Simulation summary

| Crystal | System | Method | Remark | Result |
|---|---|---|---|---|
| clean TiN (100) facet | reaction Ru(EtCp)(NC4H4) → Ru(EtCp)* + NC4H4* (Ru(EtCp)(NC4H4) = (ethylcyclopentadienyl)(pyrrolyl)ruthenium) at a full inhibitor layer of acetic acid (bound by AcOH → C2H3O2* + ½ H2; 5.6 per nm²), 1.78 nm² supercell, gas pressure 10 Pa | transition-state theory on r²SCAN+rVV10 | not checked against measurements; a surface atom is drawn up, over an unknown barrier; from a constrained structure, not a true saddle; its electronic state is in doubt; the final products' energy is unknown; the inhibitors move aside, over an unknown barrier; with estimated vibrations | log10 of the net turnover frequency in s⁻¹ at 150 °C, neglecting competing reactions -65.3; log10 of the net turnover frequency in s⁻¹ at 250 °C, neglecting competing reactions -53.1; log10 of the net turnover frequency in s⁻¹ at 350 °C, neglecting competing reactions -44.7 |
| amorphous SiO2 surface with an OH density of 4.1 nm⁻² | reaction O-H* + RuCpEt(CO)2 → O-Ru(C5H5)(CO)2* + C2H6 (RuCpEt(CO)2 = dicarbonyl(cyclopentadienyl)(ethyl)ruthenium) at a full inhibitor layer of acetic acid (bound by AcOH + OH* → C2H3O2* + H2O; 3.4 per nm²), 1.45 nm² supercell, gas pressure 10 Pa | transition-state theory on rev-vdW-DF2//r²SCAN+rVV10 | not checked against measurements; a higher saddle may lie on the way; a spectator ligand has slipped on or left its metal; an unconfirmed saddle; one patch of a glass that a learned potential made; the separated products may be too high; the slab has a lower form; with estimated vibrations | log10 of the net turnover frequency in s⁻¹ at 150 °C, neglecting competing reactions -32.7; log10 of the net turnover frequency in s⁻¹ at 250 °C, neglecting competing reactions -26.7; log10 of the net turnover frequency in s⁻¹ at 350 °C, neglecting competing reactions -22.6 |
| amorphous Al2O3 surface with an OH density of 7.2 nm⁻² | reaction O-[C3H9Si]* + InCp → O-In* + [C3H9Si]C5H5 (InCp = (cyclopentadienyl)indium) at a full inhibitor layer of (dimethylamino)trimethylsilane (bound by SiMe3(NMe2) + H* → SiC3H9* + C2H7N; 2.7 per nm²), 1.11 nm² supercell, gas pressure 10 Pa | transition-state theory on optB88-vdW//r²SCAN+rVV10 | not checked against measurements; an unconfirmed saddle; one patch of a glass that a learned potential made; the slab has a lower form; with estimated vibrations | log10 of the net turnover frequency in s⁻¹ at 150 °C, neglecting competing reactions -20.3; log10 of the net turnover frequency in s⁻¹ at 250 °C, neglecting competing reactions -16.3; log10 of the net turnover frequency in s⁻¹ at 350 °C, neglecting competing reactions -13.6 |
| ZnO(0001) (wurtzite, hydroxylated, bridging OH 5.6/nm²) | reaction MoO2Cl2 → MoO2Cl* + Cl* at a full inhibitor layer of (dimethylamino)trimethylsilane (bound by SiMe3(NMe2) + H* → SiC3H9* + C2H7N; 2.8 per nm²), less one molecule per cell,, 1.44 nm² supercell, gas pressure 10 Pa | transition-state theory on rev-vdW-DF2//r²SCAN+rVV10 | not checked against measurements; the polar slab has an unscreened field; the product can fall back, so it assumes a further step that takes 1 s; with estimated vibrations | log10 of the net turnover frequency in s⁻¹ at 250 °C, neglecting competing reactions 3.3; log10 of the net turnover frequency in s⁻¹ at 400 °C, neglecting competing reactions 2.4; log10 of the net turnover frequency in s⁻¹ at 550 °C, neglecting competing reactions -0.2 |
| Cu (111), bare | reaction [C5H4N]* + HfCp2Me2 → Me* + [C5H4N]Hf(C5H5)2Me* (HfCp2Me2 = bis(cyclopentadienyl)dimethylhafnium) at a full inhibitor layer of pyridine (bound by pyridine → C5H4N* + ½ H2; 4.7 per nm²), 1.48 nm² supercell, gas pressure 10 Pa | transition-state theory on rev-vdW-DF2//r²SCAN+rVV10 | not checked against measurements; from a constrained structure, not a true saddle; the final products' energy is unknown; with estimated vibrations | log10 of the net turnover frequency in s⁻¹ at 150 °C, neglecting competing reactions -59.1; log10 of the net turnover frequency in s⁻¹ at 250 °C, neglecting competing reactions -48.2; log10 of the net turnover frequency in s⁻¹ at 350 °C, neglecting competing reactions -40.7 |
| Cl-covered m-HfO2(-111) (terminal: 2.3 nm⁻², bridging: 6.9 nm⁻²) | reaction Cl* + Hf(NMe2)4 → NMe2* + HfCl(NMe2)3 (Hf(NMe2)4 = tetrakis(dimethylamido)hafnium), 1.31 nm² supercell, gas pressure 10 Pa | transition-state theory on HSE06-D3(BJ)//r²SCAN+rVV10 | r2SCAN+rVV10 missed its lab check on sticking probabilities; a lower path may exist; includes the strain of a crowded layer | log10 of the net turnover frequency in s⁻¹ at 150 °C, neglecting competing reactions -14.9; log10 of the net turnover frequency in s⁻¹ at 250 °C, neglecting competing reactions -13.2; log10 of the net turnover frequency in s⁻¹ at 350 °C, neglecting competing reactions -12.0; log10 of the net turnover frequency in s⁻¹ at 450 °C, neglecting competing reactions -11.1 |
| amorphous TiO2 surface with an OH density of 4.1 nm⁻² | reaction O-H* + Ru(EtCp)(dmpd) → O-Ru(EtCp)* + Hdmpd (Ru(EtCp)(dmpd) = (2,4-dimethylpentadienyl)(ethylcyclopentadienyl)ruthenium), 1.46 nm² supercell, gas pressure 10 Pa | transition-state theory on optB88-vdW//r²SCAN+rVV10 | r2SCAN+rVV10 missed its lab check on sticking probabilities; a lower path may exist; an upper limit; one patch of a glass that a learned potential made | log10 of the net turnover frequency in s⁻¹ at 150 °C, neglecting competing reactions 0.1; log10 of the net turnover frequency in s⁻¹ at 250 °C, neglecting competing reactions 3.5; log10 of the net turnover frequency in s⁻¹ at 350 °C, neglecting competing reactions 3.8; log10 of the net turnover frequency in s⁻¹ at 450 °C, neglecting competing reactions 3.3 |
| bare W(110) | reaction [C5H4N]* + Ru(tmm)(CO)3 → [C5H4N]Ru(tmm)(CO)2* + CO (Ru(tmm)(CO)3 = tricarbonyl(trimethylenemethane)ruthenium) at a full inhibitor layer of pyridine (bound by pyridine → C5H4N* + ½ H2; 4.7 per nm²), less one molecule per cell,, 1.48 nm² cell, gas at 10 Pa | transition-state theory on optB88-vdW//r²SCAN+rVV10 | not checked against measurements; a structure isn't fully relaxed; an upper limit; from a constrained structure, not a true saddle; the final products' energy is unknown; the true top may be higher; with estimated vibrations | log10 of the net turnover frequency in s⁻¹ at 150 °C, neglecting competing reactions -8.5; log10 of the net turnover frequency in s⁻¹ at 250 °C, neglecting competing reactions -7.5; log10 of the net turnover frequency in s⁻¹ at 350 °C, neglecting competing reactions -6.8 |
| amorphous Si3N4 with 4.3 NH2 and 4.3 NH per nm² | reaction N-H* + Hf(NMe2)4 → N-Hf(NMe2)3* + HNMe2 (Hf(NMe2)4 = tetrakis(dimethylamido)hafnium) at a full inhibitor layer of (3-aminopropyl)triethoxysilane (bound by APTES → SiC9H22NO3* + H*; 1.7 per nm²), 1.16 nm² cell, gas at 10 Pa | transition-state theory on HSE06-D3(BJ)//r²SCAN+rVV10 | not checked against measurements; an unconfirmed saddle; its edge-sharing tetrahedra may be unusually reactive; one patch of a glass that a learned potential made; the reference layer relaxed to a lower form; the separated products may be too high; the slab has a lower form; with estimated vibrations | log10 of the net turnover frequency in s⁻¹ at 150 °C, neglecting competing reactions -8.0; log10 of the net turnover frequency in s⁻¹ at 250 °C, neglecting competing reactions -8.0; log10 of the net turnover frequency in s⁻¹ at 350 °C, neglecting competing reactions -7.9 |
| Mo (110), bare | reaction Ru(EtCp)(dmpd) → Ru(EtCp)* + dmpd* (Ru(EtCp)(dmpd) = (2,4-dimethylpentadienyl)(ethylcyclopentadienyl)ruthenium), 1.12 nm² supercell, gas pressure 10 Pa | transition-state theory on rev-vdW-DF2//r²SCAN+rVV10 | this method missed its lab check on sticking probabilities; a higher saddle may lie on the way; crowded by its periodic images; the adsorbed molecule has a nearly broken bond; with estimated vibrations | log10 of the net turnover frequency in s⁻¹ at 150 °C, neglecting competing reactions 3.3; log10 of the net turnover frequency in s⁻¹ at 250 °C, neglecting competing reactions 4.1; log10 of the net turnover frequency in s⁻¹ at 350 °C, neglecting competing reactions 4.1; log10 of the net turnover frequency in s⁻¹ at 450 °C, neglecting competing reactions 4.1 |
| Ru (0001), bare | reaction SiC2H5Cl2* → SiCH3Cl* + CH2* + Cl* at a full inhibitor layer of dichlorodimethylsilane (bound by SiMe2Cl2 → SiC2H5Cl2* + ½ H2; 2.5 per nm²), simulation cell cross-section 1.57 nm² | transition-state theory on optB88-vdW//r²SCAN+rVV10 | r2SCAN+rVV10 missed its lab check on layers' densities and losses; faster ways of decomposing weren't searched; for a layer that isn't crowded; no saddle was found; other bonds change too; some of the layer's molecules broke further as it was packed; the product can fall back, so it assumes a further step that takes 1 s; the products may lie far above their lowest places; with estimated vibrations | log10 of the net turnover frequency in s⁻¹ at 150 °C, neglecting competing reactions 12.7; log10 of the net turnover frequency in s⁻¹ at 250 °C, neglecting competing reactions 10.5; log10 of the net turnover frequency in s⁻¹ at 350 °C, neglecting competing reactions 8.8; log10 of the net turnover frequency in s⁻¹ at 450 °C, neglecting competing reactions 7.6 |
| Si0.5Ge0.5(100) surface with each dimer's Si bearing OH and its Ge bearing H, on alternate sides of the dimer row | reaction O-[C3H9Si]* + Ru(EtCp)2 → O-Ru(EtCp)* + [C3H9Si]EtCp (Ru(EtCp)2 = bis(ethylcyclopentadienyl)ruthenium) at a full inhibitor layer of (dimethylamino)trimethylsilane (bound by SiMe3(NMe2) + H* → SiC3H9* + C2H7N; 3.3 per nm²), 1.22 nm² supercell, gas pressure 10 Pa | transition-state theory on r²SCAN+rVV10 | not checked against measurements; from a constrained structure, not a true saddle; one random arrangement of the alloy; the final products' energy is unknown; with estimated vibrations | log10 of the net turnover frequency in s⁻¹ at 150 °C, neglecting competing reactions -75.5; log10 of the net turnover frequency in s⁻¹ at 250 °C, neglecting competing reactions -61.2; log10 of the net turnover frequency in s⁻¹ at 350 °C, neglecting competing reactions -51.5 |